## rhombohedral LuAl3O6 (R3), Hg replacing Lu (HgLu), 1-in-4 replacement
PBE+D3(BJ) results
net spin moment of the cell: 1 μB
largest spin moment on one atom: 0.136 μB

## Au5Sn (R32)
DFT-r2SCAN results
remark: doubtful
density of states within about 0.4 eV of the Fermi level: 0.238 states/eV per atom